## Ru7IrSi8 (space group Fmmm), neutral Ru vacancy (site 3 of 3), 32-atom cell, from the pure elements
HSE06 hybrid DFT results
remark: doubtful: it includes the strain energy of another functional's geometry
formation energy E_f: 2.27 eV

## WFePt2 (space group I4/mmm)
r2SCAN meta-GGA results
remark: doubtful: it includes the strain energy of another functional's geometry
formation energy: -0.19 eV/atom

## Fe5 Ga1 Ge1 Mn1 (space group Amm2)
SevenNet-0 (machine-learned potential) results
formation energy: -0.15 eV/atom

## Mn1 Si2 V5 (space group P-4m2)
PET-OMat-S (machine-learned potential) results
mean atomic volume: 12.6 Å³ per atom